Calculated properties

Formula; Space group; Theory; Volume per atom [Å3/atom]
MnPb8O; P4/nmm, tetragonal; r²SCAN; 27.9